Computed values

Within RPBE ΔSCF on r2SCAN+rVV10 geometries, a surface Ru atom (bonded to 6 Al and 4 Ru, and to S and O of the adsorbate; 0.1 Å above the adsorbate-free surface's top heavy atom) beside reacted SOCl2 (split into OS (on Al and Ru) and 2 × Cl (on Al and Ru)) on clean RuAl(110) (adsorption density 1.00 nm⁻²) (remark: its lab check passed, but had no case like this; other products may be lower) is found to have a Ru 3d5/2 core-level shift with respect to the substrate line of 0.36 eV.